Computed values

With r²SCAN, we obtain for ordered Cd0.75Hg0.25BiAs (space group P3m1, No. 156) a cell volume per atom of 26.9 Å³ per atom. Calculations on Al3NPAs (space group P3m1) (at 8 GPa) with HSE06 yield a cell volume per atom of 16.3 Å³ per atom.